Within DFT-r2SCAN, H diffusion along the Σ19 (116)[1-10] symmetric tilt grain boundary in bcc Mo (remark: this method missed its lab check) is found to have a ΔE_sub of H relative to the most stable H state there of 1.02 eV and a ΔE(H_i) relative to the most stable H state there of 0.00 eV.
Within DFT-PBEsol, H diffusion along the Σ5 (310)[001] symmetric tilt grain boundary in fcc Au (remark: the same calculation in r2SCAN missed its lab check) is found to have a ΔE_sub of H relative to the most stable H state there of 0.02 eV and a ΔE(H_i) relative to the most stable H state there of 0.00 eV.